Relaxed structures from a DFT study of the ligand transfer F* + SiHCl(CH3)2 → Cl* + SiHF(CH3)2, which hands Cl to a top Pb atom (originally bonded to 7 F) on β-PbF2(111)

They can include metastable forms and reference structures, such as a clean host or a free molecule. Learned potentials proposed many of the starting structures, and made any amorphous part.

A slab (C2ClF54H7Pb27Si), relaxed in r2SCAN+rVV10 with the first 18 atoms held:
92
Lattice="12.4969 0 0 6.2484 10.8226 0 0 0 25" pbc="T T F"
F 4.166 0.001 6.001
F 8.331 0.001 6
F 12.496 0.004 6
F 2.083 3.609 6.001
F 6.249 3.609 6
F 10.413 3.61 6.001
F 4.167 7.217 6
F 8.331 7.219 6
F 12.497 7.216 6.001
Pb 4.162 2.405 6.655
Pb 8.329 2.406 6.654
Pb 12.493 2.402 6.655
Pb 6.244 6.012 6.654
Pb 10.411 6.012 6.655
Pb 14.575 6.012 6.655
Pb 8.329 9.618 6.656
Pb 12.495 9.621 6.654
Pb 16.66 9.619 6.654
F 2.084 1.206 7.549
F 6.247 1.204 7.548
F 10.414 1.205 7.545
F 10.412 8.419 7.541
F 14.58 8.418 7.549
F 4.167 4.812 7.552
F 8.33 4.813 7.551
F 12.498 4.813 7.55
F 6.249 8.418 7.551
F 4.164 2.411 9.112
F 8.329 2.404 9.11
F 12.494 2.405 9.111
F 6.242 6.012 9.114
F 10.413 6.009 9.113
F 14.581 6.011 9.112
F 8.326 9.624 9.113
F 12.501 9.624 9.11
F 16.658 9.623 9.11
Pb 2.08 1.205 10.02
Pb 6.248 1.204 10.016
Pb 10.411 1.203 10.018
Pb 4.164 4.811 10.025
Pb 8.33 4.818 10.024
Pb 12.496 4.81 10.022
Pb 6.252 8.415 10.024
Pb 10.408 8.415 10.019
Pb 14.579 8.42 10.017
F 0.002 0.001 10.93
F 4.161 0.008 10.919
F 8.326 -0.001 10.925
F 6.245 3.608 10.942
F 10.414 3.613 10.931
F 14.578 3.609 10.938
F 8.328 7.216 10.9
F 12.5 7.209 10.923
F 16.658 7.215 10.942
F 2.089 1.207 12.499
F 6.243 1.195 12.498
F 10.412 1.203 12.489
F 4.159 4.809 12.507
F 8.329 4.805 12.504
F 12.502 4.816 12.502
F 6.241 8.419 12.504
F 10.439 8.434 12.471
F 14.568 8.42 12.5
Pb 4.166 0.006 13.376
Pb 8.328 0 13.389
Pb 12.488 0.003 13.386
Pb 6.249 3.606 13.392
Pb 10.41 3.605 13.388
Pb 14.578 3.609 13.394
Pb 8.317 7.21 13.417
Pb 12.498 7.217 13.381
Pb 16.66 7.219 13.393
F 8.32 2.404 14.05
F 6.256 6.019 14.028
F 10.426 5.977 14.044
F 8.303 9.65 14.049
F 4.165 2.39 14.063
F 12.504 2.41 14.053
F 14.564 6.02 14.062
F 12.532 9.646 14.124
F 16.655 9.615 14.051
H 10.411 8.412 15.009
Si 10.25 8.386 16.475
H 9.182 10.591 16.629
H 11.728 6.453 16.819
Cl 8.487 7.32 16.791
H 10.928 10.701 16.922
H 12.597 7.981 17.05
C 10.03 10.109 17.121
C 11.657 7.457 17.243
H 9.851 10.115 18.197
H 11.534 7.362 18.324

A slab (C2ClF54H7Pb27Si), relaxed in r2SCAN+rVV10 with the first 18 atoms held:
92
Lattice="12.4969 0 0 6.2484 10.8226 0 0 0 25" pbc="T T F"
F 4.166 0.001 6.001
F 8.331 0.001 6
F 12.496 0.004 6
F 2.083 3.609 6.001
F 6.249 3.609 6
F 10.413 3.61 6.001
F 4.167 7.217 6
F 8.331 7.219 6
F 12.497 7.216 6.001
Pb 4.162 2.405 6.655
Pb 8.329 2.406 6.654
Pb 12.493 2.402 6.655
Pb 6.244 6.012 6.654
Pb 10.411 6.012 6.655
Pb 14.575 6.012 6.655
Pb 8.329 9.618 6.656
Pb 12.495 9.621 6.654
Pb 16.66 9.619 6.654
F 10.417 8.416 7.536
F 2.073 1.21 7.553
F 6.257 1.204 7.56
F 10.412 1.205 7.553
F 4.167 4.814 7.596
F 8.336 4.806 7.559
F 12.495 4.808 7.563
F 6.238 8.423 7.554
F 14.585 8.42 7.559
F 4.171 2.346 9.131
F 8.341 2.402 9.087
F 12.467 2.389 9.091
F 6.302 6.03 9.129
F 14.539 6.029 9.124
F 10.408 6.055 9.073
F 8.373 9.597 9.073
F 12.457 9.608 9.071
F 16.66 9.658 9.093
Pb 10.422 8.417 9.947
Pb 2.097 1.209 10.009
Pb 6.227 1.2 10.008
Pb 10.408 1.206 10.003
Pb 8.325 4.829 9.995
Pb 12.513 4.837 9.998
Pb 6.246 8.4 10.003
Pb 14.564 8.39 9.996
Pb 4.16 4.817 10.297
F 14.36 3.476 10.833
F 16.662 7.439 10.789
F 6.5 3.464 10.897
F 12.44 7.243 10.934
F 8.337 0.005 10.995
F 12.451 0.026 10.964
F 10.416 3.605 11.005
F 8.392 7.225 10.958
F 10.437 10.772 11.001
F 15.176 5.659 12.094
F 4.177 3.135 12.208
F 5.628 5.639 12.187
F 2.052 1.129 12.528
F 14.603 8.417 12.543
F 6.276 8.477 12.527
F 6.268 1.243 12.569
F 10.395 1.208 12.551
F 8.298 4.776 12.568
F 12.527 4.796 12.559
F 10.267 8.525 12.553
Pb 6.308 3.592 13.219
Pb 14.486 3.652 13.254
Pb 8.36 7.269 13.308
Pb 16.589 7.273 13.25
Pb 10.374 10.758 13.335
Pb 8.334 0.02 13.389
Pb 12.474 0.016 13.368
Pb 10.402 3.594 13.39
Pb 12.511 7.213 13.381
F 12.378 9.583 13.946
F 8.354 2.398 13.998
F 12.473 2.411 13.959
F 10.389 6.138 13.959
F 16.649 9.64 14.018
F 8.402 9.577 14.143
Cl 14.553 6.045 15.2
F 6.194 6.182 15.248
H 17.43 8.783 16.216
H 8.062 8.436 16.274
H 8.752 6.853 16.682
Si 6.28 6.792 16.764
H 16.417 7.479 16.839
C 7.956 7.562 16.924
C 4.883 7.98 16.957
H 6.141 5.613 17.654
H 8.118 7.894 17.953
H 4.909 8.436 17.95

A slab (C2ClF54H7Pb27Si), relaxed in r2SCAN+rVV10 with the first 18 atoms held:
92
Lattice="12.4969 0 0 6.2484 10.8226 0 0 0 25" pbc="T T F"
F 4.166 0.001 6.001
F 8.331 0.001 6
F 12.496 0.004 6
F 2.083 3.609 6.001
F 6.249 3.609 6
F 10.413 3.61 6.001
F 4.167 7.217 6
F 8.331 7.219 6
F 12.497 7.216 6.001
Pb 4.162 2.405 6.655
Pb 8.329 2.406 6.654
Pb 12.493 2.402 6.655
Pb 6.244 6.012 6.654
Pb 10.411 6.012 6.655
Pb 14.575 6.012 6.655
Pb 8.329 9.618 6.656
Pb 12.495 9.621 6.654
Pb 16.66 9.619 6.654
F 10.418 8.418 7.541
F 2.074 1.211 7.555
F 6.256 1.201 7.558
F 10.411 1.204 7.553
F 4.164 4.81 7.6
F 8.337 4.804 7.554
F 12.496 4.808 7.559
F 6.239 8.428 7.553
F 14.581 8.423 7.565
F 4.174 2.345 9.128
F 8.339 2.398 9.086
F 12.46 2.385 9.094
F 6.31 6.045 9.124
F 14.545 6.039 9.123
F 10.405 6.061 9.071
F 8.374 9.595 9.075
F 12.455 9.603 9.074
F 16.659 9.647 9.091
Pb 2.098 1.211 10.004
Pb 6.228 1.193 9.996
Pb 10.407 1.204 10.003
Pb 8.329 4.833 9.995
Pb 12.507 4.834 9.999
Pb 6.247 8.402 10.011
Pb 10.419 8.417 9.955
Pb 14.564 8.392 10.003
Pb 4.139 4.812 10.282
F 14.393 3.501 10.76
F 16.665 7.475 10.836
F 6.495 3.468 10.864
F 12.445 0.028 10.971
F 10.417 3.593 10.986
F 8.392 7.226 11.005
F 12.437 7.251 10.955
F 10.437 10.764 10.994
F 14.579 10.815 11
F 15.18 5.675 12.092
F 4.181 3.137 12.17
F 5.632 5.648 12.2
F 2.053 1.133 12.524
F 8.315 4.755 12.548
F 12.5 4.794 12.54
F 6.288 8.474 12.532
F 10.375 1.223 12.552
F 6.275 1.252 12.561
F 14.609 8.395 12.567
F 10.264 8.489 12.569
Pb 6.297 3.577 13.178
Pb 14.483 3.636 13.248
Pb 8.369 7.282 13.333
Pb 16.58 7.268 13.255
Pb 10.372 10.773 13.337
Pb 8.333 0.016 13.395
Pb 12.474 0.009 13.376
Pb 10.394 3.582 13.391
Pb 12.505 7.197 13.387
F 10.387 6.132 13.944
F 12.381 9.577 13.945
F 12.464 2.406 13.986
F 16.642 9.635 13.962
F 8.346 2.384 14.085
F 8.405 9.573 14.108
F 4.011 2.602 15.213
Cl 14.564 5.94 15.217
H 6.834 2.064 16.182
H 5.197 4.555 16.165
Si 4.687 3.217 16.566
C 6.088 2.081 16.981
H 5.731 1.06 17.138
H 2.562 4 17.475
C 3.359 3.347 17.837
H 6.592 2.401 17.895
H 2.936 2.368 18.069
H 3.751 3.775 18.763

A slab (ClF53Pb27), relaxed in r2SCAN+rVV10 with the first 18 atoms held:
81
Lattice="12.4969 0 0 6.2484 10.8226 0 0 0 25" pbc="T T F"
F 4.166 0.001 6.001
F 8.331 0.001 6
F 12.496 0.004 6
F 2.083 3.609 6.001
F 6.249 3.609 6
F 10.413 3.61 6.001
F 4.167 7.217 6
F 8.331 7.219 6
F 12.497 7.216 6.001
Pb 4.162 2.405 6.655
Pb 8.329 2.406 6.654
Pb 12.493 2.402 6.655
Pb 6.244 6.012 6.654
Pb 10.411 6.012 6.655
Pb 14.575 6.012 6.655
Pb 8.329 9.618 6.656
Pb 12.495 9.621 6.654
Pb 16.66 9.619 6.654
F 10.418 8.418 7.538
F 2.073 1.212 7.552
F 6.255 1.2 7.557
F 10.412 1.207 7.552
F 4.166 4.813 7.593
F 8.337 4.806 7.559
F 12.496 4.808 7.561
F 6.238 8.424 7.551
F 14.584 8.421 7.56
F 4.172 2.345 9.129
F 8.333 2.4 9.086
F 12.467 2.387 9.094
F 6.305 6.034 9.134
F 14.547 6.03 9.124
F 10.404 6.058 9.074
F 8.374 9.596 9.076
F 12.454 9.607 9.073
F 16.661 9.656 9.094
Pb 2.1 1.214 10.008
Pb 6.229 1.197 10
Pb 10.411 1.203 10.002
Pb 8.326 4.831 9.999
Pb 12.514 4.836 9.995
Pb 6.246 8.402 10.011
Pb 10.417 8.416 9.952
Pb 14.564 8.389 9.993
Pb 4.158 4.824 10.307
F 14.372 3.485 10.825
F 16.664 7.453 10.817
F 6.505 3.458 10.9
F 12.443 7.245 10.919
F 12.448 0.025 10.959
F 10.416 3.61 10.995
F 8.392 7.224 11.003
F 10.434 10.767 11.004
F 14.578 10.82 10.999
F 15.183 5.664 12.095
F 4.179 3.132 12.202
F 5.626 5.635 12.201
F 2.049 1.142 12.522
F 10.389 1.218 12.54
F 12.533 4.79 12.547
F 14.616 8.395 12.546
F 6.281 8.477 12.519
F 6.267 1.257 12.557
F 8.295 4.766 12.56
F 10.238 8.522 12.558
Pb 6.313 3.569 13.206
Pb 14.481 3.657 13.259
Pb 8.358 7.284 13.33
Pb 16.57 7.281 13.264
Pb 10.361 10.766 13.331
Pb 8.332 0.018 13.384
Pb 12.474 0.015 13.367
Pb 10.4 3.592 13.38
Pb 12.505 7.211 13.37
F 12.479 2.418 13.944
F 10.377 6.133 13.895
F 12.379 9.592 13.893
F 16.64 9.627 13.947
F 8.349 2.395 13.979
F 8.395 9.584 14.097
Cl 14.5 6.068 15.181
